{"compound": "gaseous Nb(SiH3)Cl4", "system": "name: tetrachloro(silyl)niobium", "method": "binary-encounter-Bethe (BEB) theory on Hartree-Fock orbitals with an ωB97M-V threshold", "remark": "not checked against measurements; Hartree-Fock's electronic state may differ from DFT's", "total electron-impact ionization cross section Q_ion(10 eV) [Å²]": 0.0774, "total electron-impact ionization cross section Q_ion(12 eV) [Å²]": 0.403, "total electron-impact ionization cross section Q_ion(15 eV) [Å²]": 2.04, "total electron-impact ionization cross section Q_ion(20 eV) [Å²]": 7.12, "total electron-impact ionization cross section Q_ion(30 eV) [Å²]": 13.8, "total electron-impact ionization cross section Q_ion(50 eV) [Å²]": 18.9}
{"compound": "gaseous Rh(C2H4)(CO)", "system": "name: carbonyl(ethylene)rhodium", "method": "binary-encounter-Bethe (BEB) theory on Hartree-Fock orbitals with an ωB97M-V threshold", "remark": "not checked against measurements; Hartree-Fock's electronic state may differ from DFT's", "total electron-impact ionization cross section Q_ion(10 eV) [Å²]": 0.278, "total electron-impact ionization cross section Q_ion(12 eV) [Å²]": 0.976, "total electron-impact ionization cross section Q_ion(15 eV) [Å²]": 2.41, "total electron-impact ionization cross section Q_ion(20 eV) [Å²]": 4.99, "total electron-impact ionization cross section Q_ion(30 eV) [Å²]": 9.05, "total electron-impact ionization cross section Q_ion(50 eV) [Å²]": 12.5}